Calculated properties

1. La2SeSTe4, neutral V_{La} defect (next to 4 S, 1 Se and 4 Te) in a sheet, 32-atom simulation cell: DFT-HSE06 density of states within about 0.4 eV of the Fermi energy 0.283 states/eV per atom
2. RbKMnF6 (F-43m): DSH theoretical largest eigenvalue gap in the neighborhood of the Fermi level 9.702 eV, theoretical highest occupied to lowest unoccupied eigenvalue gap 9.702 eV, maximum spin magnetic moment on a single atom 2.846 μ_B